Calculated properties

Crystal	Symmetry	Functional	Remark	Result
rhombohedral Si₃Ge₃N₈	R3̄m, rhombohedral	SevenNet-l3i5 (machine-learned potential)	-	volume 9.3 Å³ per atom
monoclinic SnGeTi₂O₆	Pm, monoclinic	r2SCAN+rVV10	doubtful: the cell and its end members may not have kept one structure	energy of mixing from SnTiO3 and GeTiO3 in the P21/m structure 6.605 meV/atom
orthorhombic PdCd₂Au	Fmmm, orthorhombic	HSE06	doubtful: it relaxed to a cell whose proportions differ from the given one's by over 8%	theoretical band gap 0.00 eV
Pb2Cd2Se3Te	Pm	GW (G₀W₀@r2SCAN)	-	theoretical smallest direct gap 1.886 eV